DFT results

Formula; Space group; Method; Remark; Result
Li4OBrI; I4mm, No. 107; DFT-LDA; doubtful; direction-averaged hole mass mh (harmonic mean) 1.889 mₑ
Ca2ScTaO6; I4/m, No. 87; r2SCAN meta-GGA; doubtful; direction-averaged hole mass mh (harmonic mean) 0.823 mₑ
Cu2CdSiS2Te2; C2; WC; -; direction-averaged hole mass mh (harmonic mean) 0.228 mₑ
KN3; R-3m, No. 166; DFT (PBEsol); -; "direction-averaged hole mass mh (harmonic mean) 2.208 mₑ; Hill-averaged shear modulus GH 4.79 GPa; E_Hill 13.18 GPa; C11 21.85 GPa; C12 9.90 GPa"
MgLa2SiO6; R-3, No. 148; DFT (PBEsol); -; "direction-averaged hole mass mh (harmonic mean) 1.758 mₑ; C11 262.2 GPa; C13 100.4 GPa; C33 351.4 GPa; C44 88.32 GPa"
SnPt3S8; C2/m, No. 12; r2SCAN+D3(BJ)-ATM; doubtful; direction-averaged hole mass mh (harmonic mean) 0.991 mₑ
Sc2YAlO6; R-3, No. 148; DFT-LDA; doubtful; direction-averaged hole mass mh (harmonic mean) 1.477 mₑ
Y4Se3SCl4; Fmm2; rVV10; doubtful; direction-averaged hole mass mh (harmonic mean) 0.753 mₑ